Simulation summary

Crystal	Case	Method	Remark	Energy relative to the bulk rutile (P42/mnm) phase and free HF and H2O at 0 K [meV per cation]	Total energy of the uncleaved crystal relative to that of bulk rutile (space group P42/mnm) [meV per cation]
a free-standing (101) film of 4 cation layers cut from anatase (I41/amd) TiO2	2×1 cell, with 2 × (O replaced by 2 F) on each face per 39 Å² cell	one-shot HSE06 on r2SCAN+rVV10 orbitals and geometries	not checked against measurements; these methods wrongly put other TiO2 phases below rutile	-252.4	-90.5